Simulation summary

Task: estimate the MACE-MPA-0 (machine-learned potential) result for scandium monogermanide (#63) (-1% biaxial strain in the (100) plane).
Answer: atomic volume 19 Å^3/atom

Task: estimate the DFT-PBEsol result for FeCo2Mn (Pmmm).
Answer: net spin moment 0.7 Bohr magnetons per atom

Q: What does HSE06@PBE give for zinc blende cadmium sulfide?
A: The calculated lowest direct band-gap energy E_dir is 2.039 eV.
In the lab, it shows a band gap of 2.42 eV (sphalerite, 298 K).

Task: estimate the PET-OMAD-S (machine-learned potential) result for TlInBi2 (#123).
Answer: formation enthalpy 0.0 eV atom⁻¹